Calculated properties

Compound	Symmetry	Functional	Remark	ΔHf [eV atom⁻¹]	experiment
Hf₄Ti₃IrSi₈	Pm	optB88-vdW	doubtful: it includes the strain energy of another functional's geometry	-0.61	-
LaGa₆	P4/nbm	PET-OMat-S (machine-learned potential)	-	-0.36	-
PbSnSTe	R3m	DFT-LDA	-	-0.41	-
Fe₂PtNi	C2/m	PET-OMat-S (machine-learned potential)	-	-0.09	-
Ca₃La₃Cd₂	R-3m	GGA-PBE	doubtful: it includes the strain energy of another functional's geometry	-0.07	-
BaSr₃Cu₂O₆	C2	GGA-PBEsol	-	-2.14	-
MgZn₂O₃	Cm	GGA-PBE	-	-1.77	-
Si5C2Ge3	Cm	GGA-PBEsol	-	0.22	-
Cd₈TeSe₆S	F-43m	GGA-PBE	-	-0.59	-
ordered Sn₀.₂₅Ge₀.₇₅	P3m1	GGA-PBE	-	0.06	-
LaYTa₂O₈	P1	GGA-PBE	-	-3.12	-
ordered Si₀.₇₅Ge₀.₂₅O₂	P3m1	SevenNet-l3i5 (machine-learned potential)	-	-2.46	-
In9AlGa2N12	P31m	GGA-PBEsol	-	-0.20	-
Bi2O2Te	I4/mmm	GGA-PBEsol	-	-0.98	-
TiRh	P-6m2	GGA-PBEsol	-	-0.45	TiRh (phase not stated): formation enthalpy = -143 kJ/mol, or -0.741 eV/atom (calorimetry at 1400 K, high-temperature mixing calorimetry)
1H-CaAlSi	-	GGA-PBE	doubtful: it includes the strain energy of another functional's geometry	-0.39	-